Computed values

formula & space group & method & formation energy [eV per atom] \\
\hline
Ba-Sr-In compound Ba12Sr3In & P4/mmm & DFT-r2SCAN & -0.06 \\
palladium platinum selenide (PdPtSe4) & C2/m & r2SCAN+rVV10 & -0.38 \\
La-Sc-In compound La8ScIn2 & Immm & DFT-r2SCAN & -0.20 \\
K2TiSi6O15 & Cc & DFT-r2SCAN & -2.99 \\
sodium manganese bromide (Na2Mn2Br7) & C2/m & r2SCAN+U+rVV10 & -1.23 \\
C2H8Hg3NSb3Se8 & Aem2 & r2SCAN+rVV10 & -0.25 \\
bismuth manganese oxynitrate & P312 & r2SCAN+U+rVV10 & -1.53 \\
CsNiPdF6 & C2 & r2SCAN+U & -2.12 \\
Nb3NiAl3Ge2 & P-62m & DFT-r2SCAN & -0.45 \\
La4RhPTe2 & P2/m & r2SCAN+rVV10 & -1.55 \\
rubidium yttrium plutonium bromide (RbYPuBr6) & P-31c & r2SCAN+U & -2.05 \\
rubidium lutetium fluoride (RbLuF4) & Cmcm & DFT-r2SCAN & -3.90 \\
Ni-Cu-Sn compound Ni9CuSn2 & P4/mmm & DFT-r2SCAN & -0.04 \\
Sc-Ni-Pt-Cu compound Sc4Ni2PtCu & R-3m & DFT-r2SCAN & -0.64 \\
Hf-Pd compound HfPd5 & C2/m & DFT-r2SCAN & -0.62 \\
Nd2MoTe4O14 & P-1 & DFT-r2SCAN & -2.00 \\